Task: estimate the r2SCAN result for MgPd4In3 in Im-3m.
Answer: energy width of the hyperbolic regime 0.00 eV, metric chroma (C*) 28, CIE 1976 lightness (L*) 72, a* (CIE 1976 L*a*b*) 27, b* 7 and lowest plasma energy Ep over electric-field directions 7.68 eV

Task: estimate the r2SCAN result for CaNi2P2 in I4/mmm.
Answer: energy width of the hyperbolic regime 0.00 eV, metric chroma (C*) 5, CIE 1976 lightness (L*) 70, a* (CIE 1976 L*a*b*) 4, b* -2 and lowest plasma energy Ep over electric-field directions 4.36 eV

Task: estimate the r2SCAN result for HfIrSn4 in P4/nbm.
Answer: energy width of the hyperbolic regime 0.00 eV, metric chroma (C*) 2, CIE 1976 lightness (L*) 76, a* (CIE 1976 L*a*b*) -1, b* 1 and lowest plasma energy Ep over electric-field directions 2.97 eV

Task: estimate the r2SCAN+rVV10 result for Hg9Se in R-3m.
Answer: energy width of the hyperbolic regime 0.00 eV, metric chroma (C*) 0.00, CIE 1976 lightness (L*) 83, a* (CIE 1976 L*a*b*) 0.00, b* 0.00 and lowest plasma energy Ep over electric-field directions 5.05 eV

Task: estimate the r2SCAN+rVV10 result for InNbS2 in P-6m2.
Answer: energy width of the hyperbolic regime 0.07 eV, metric chroma (C*) 3, CIE 1976 lightness (L*) 69, a* (CIE 1976 L*a*b*) 2, b* -3 and lowest plasma energy Ep over electric-field directions 2.50 eV

Q: What does r2SCAN+rVV10 give for NaTl2GaSb2 in Ibam?
A: The energy width of the hyperbolic regime is 0.00 eV, the metric chroma (C*) is 3, the CIE 1976 lightness (L*) is 79, the a* (CIE 1976 L*a*b*) is -1, the b* is -3 and the lowest plasma energy Ep over electric-field directions is 2.02 eV.

Task: estimate the r2SCAN+rVV10 result for Y3Si2C2 in Cmmm.
Answer: energy width of the hyperbolic regime 0.00 eV, metric chroma (C*) 3, CIE 1976 lightness (L*) 70, a* (CIE 1976 L*a*b*) 0.00, b* 3 and lowest plasma energy Ep over electric-field directions 2.10 eV

Q: What does r2SCAN+rVV10 give for Ti2O2N in P-3m1?
A: The energy width of the hyperbolic regime is 0.00 eV, the metric chroma (C*) is 36, the CIE 1976 lightness (L*) is 42, the a* (CIE 1976 L*a*b*) is 34, the b* is -13 and the lowest plasma energy Ep over electric-field directions is 2.03 eV.

Task: estimate the r2SCAN result for CaCu4Zn2 in I4/mmm.
Answer: energy width of the hyperbolic regime 0.00 eV, metric chroma (C*) 11, CIE 1976 lightness (L*) 87, a* (CIE 1976 L*a*b*) 4, b* 10 and lowest plasma energy Ep over electric-field directions 5.77 eV

Q: What does r2SCAN+rVV10 give for Ba2C6As in R-3m?
A: The energy width of the hyperbolic regime is 0.73 eV, the metric chroma (C*) is 12, the CIE 1976 lightness (L*) is 50, the a* (CIE 1976 L*a*b*) is 8, the b* is -9 and the lowest plasma energy Ep over electric-field directions is 1.44 eV.

Task: estimate the r2SCAN result for Ba2GaGe3 in P-6m2.
Answer: energy width of the hyperbolic regime 0.01 eV, metric chroma (C*) 4, CIE 1976 lightness (L*) 69, a* (CIE 1976 L*a*b*) -4, b* -1 and lowest plasma energy Ep over electric-field directions 2.06 eV

Q: What does r2SCAN+rVV10 give for Mg2HfB6 in P6/mmm?
A: The energy width of the hyperbolic regime is 0.00 eV, the metric chroma (C*) is 8, the CIE 1976 lightness (L*) is 69, the a* (CIE 1976 L*a*b*) is 6, the b* is 5 and the lowest plasma energy Ep over electric-field directions is 4.24 eV.

Task: estimate the r2SCAN+rVV10 result for YPt2 in Fd-3m.
Answer: energy width of the hyperbolic regime 0.00 eV, metric chroma (C*) 5, CIE 1976 lightness (L*) 83, a* (CIE 1976 L*a*b*) -5, b* 0.00 and lowest plasma energy Ep over electric-field directions 3.75 eV

Q: What does r2SCAN give for HfMo2 in P6_3/mmc?
A: The energy width of the hyperbolic regime is 0.00 eV, the metric chroma (C*) is 3, the CIE 1976 lightness (L*) is 83, the a* (CIE 1976 L*a*b*) is 2, the b* is 3 and the lowest plasma energy Ep over electric-field directions is 4.24 eV.

Q: What does r2SCAN give for SrIn7 in P4/mmm?
A: The energy width of the hyperbolic regime is 0.00 eV, the metric chroma (C*) is 0.00, the CIE 1976 lightness (L*) is 93, the a* (CIE 1976 L*a*b*) is 0.00, the b* is 0.00 and the lowest plasma energy Ep over electric-field directions is 6.07 eV.

Task: estimate the r2SCAN result for MgHgCd in Amm2.
Answer: energy width of the hyperbolic regime 0.00 eV, metric chroma (C*) 1, CIE 1976 lightness (L*) 94, a* (CIE 1976 L*a*b*) -1, b* 0.00 and lowest plasma energy Ep over electric-field directions 6.30 eV

Task: estimate the r2SCAN result for Ca3PbSn2 in P4/mmm.
Answer: energy width of the hyperbolic regime 0.21 eV, metric chroma (C*) 20, CIE 1976 lightness (L*) 80, a* (CIE 1976 L*a*b*) 5, b* 19 and lowest plasma energy Ep over electric-field directions 2.47 eV

Task: estimate the r2SCAN result for CaRhSi in Pnma.
Answer: energy width of the hyperbolic regime 0.00 eV, metric chroma (C*) 8, CIE 1976 lightness (L*) 73, a* (CIE 1976 L*a*b*) 5, b* 7 and lowest plasma energy Ep over electric-field directions 2.70 eV

Task: estimate the r2SCAN+rVV10 result for Lu6SbTe5 in P-3m1.
Answer: energy width of the hyperbolic regime 0.00 eV, metric chroma (C*) 10, CIE 1976 lightness (L*) 59, a* (CIE 1976 L*a*b*) 2, b* 10 and lowest plasma energy Ep over electric-field directions 4.23 eV

Task: estimate the r2SCAN result for SrCu2Sn2 in C2/m.
Answer: energy width of the hyperbolic regime 0.00 eV, metric chroma (C*) 1, CIE 1976 lightness (L*) 75, a* (CIE 1976 L*a*b*) 0.00, b* 1 and lowest plasma energy Ep over electric-field directions 4.15 eV

Q: What does r2SCAN+rVV10 give for TiTa2S6 in P-31m?
A: The energy width of the hyperbolic regime is 0.43 eV, the metric chroma (C*) is 16, the CIE 1976 lightness (L*) is 69, the a* (CIE 1976 L*a*b*) is -4, the b* is 16 and the lowest plasma energy Ep over electric-field directions is 1.40 eV.

Q: What does r2SCAN give for LiMgCdIn in R-3m?
A: The energy width of the hyperbolic regime is 0.00 eV, the metric chroma (C*) is 3, the CIE 1976 lightness (L*) is 91, the a* (CIE 1976 L*a*b*) is -2, the b* is -3 and the lowest plasma energy Ep over electric-field directions is 5.84 eV.

Q: What does r2SCAN give for Mg3Pt3Ge2Bi in I-4m2?
A: The energy width of the hyperbolic regime is 0.00 eV, the metric chroma (C*) is 43, the CIE 1976 lightness (L*) is 83, the a* (CIE 1976 L*a*b*) is 1, the b* is 43 and the lowest plasma energy Ep over electric-field directions is 4.37 eV.

Task: estimate the r2SCAN result for PtTe in R-3m.
Answer: energy width of the hyperbolic regime 0.00 eV, metric chroma (C*) 7, CIE 1976 lightness (L*) 83, a* (CIE 1976 L*a*b*) -1, b* 7 and lowest plasma energy Ep over electric-field directions 5.09 eV

Task: estimate the r2SCAN+rVV10 result for Pd2SnTe3Se3 in R3.
Answer: energy width of the hyperbolic regime 0.00 eV, metric chroma (C*) 3, CIE 1976 lightness (L*) 87, a* (CIE 1976 L*a*b*) -2, b* 3 and lowest plasma energy Ep over electric-field directions 2.50 eV

Q: What does r2SCAN give for IrPdB in Fdd2?
A: The energy width of the hyperbolic regime is 0.00 eV, the metric chroma (C*) is 1, the CIE 1976 lightness (L*) is 76, the a* (CIE 1976 L*a*b*) is 1, the b* is 1 and the lowest plasma energy Ep over electric-field directions is 2.72 eV.

Task: estimate the r2SCAN result for Nb2In7C in R-3m.
Answer: energy width of the hyperbolic regime 0.00 eV, metric chroma (C*) 2, CIE 1976 lightness (L*) 90, a* (CIE 1976 L*a*b*) 1, b* 1 and lowest plasma energy Ep over electric-field directions 3.58 eV

Task: estimate the r2SCAN result for Zr4PdZn in Cmmm.
Answer: energy width of the hyperbolic regime 0.00 eV, metric chroma (C*) 2, CIE 1976 lightness (L*) 81, a* (CIE 1976 L*a*b*) -2, b* -1 and lowest plasma energy Ep over electric-field directions 2.66 eV

Task: estimate the r2SCAN+rVV10 result for Mo2BC in Cmcm.
Answer: energy width of the hyperbolic regime 0.00 eV, metric chroma (C*) 1, CIE 1976 lightness (L*) 83, a* (CIE 1976 L*a*b*) 0.00, b* 1 and lowest plasma energy Ep over electric-field directions 3.19 eV

Q: What does r2SCAN give for SrHg2Sn2 in C2/m?
A: The energy width of the hyperbolic regime is 0.00 eV, the metric chroma (C*) is 2, the CIE 1976 lightness (L*) is 82, the a* (CIE 1976 L*a*b*) is 1, the b* is -2 and the lowest plasma energy Ep over electric-field directions is 2.45 eV.

Task: estimate the r2SCAN result for Zr2In2Pb5C in P-3m1.
Answer: energy width of the hyperbolic regime 0.00 eV, metric chroma (C*) 2, CIE 1976 lightness (L*) 90, a* (CIE 1976 L*a*b*) 0.00, b* 2 and lowest plasma energy Ep over electric-field directions 2.52 eV

Task: estimate the r2SCAN result for Ni4P3S5 in R3.
Answer: energy width of the hyperbolic regime 0.00 eV, metric chroma (C*) 4, CIE 1976 lightness (L*) 71, a* (CIE 1976 L*a*b*) 0.00, b* -4 and lowest plasma energy Ep over electric-field directions 1.42 eV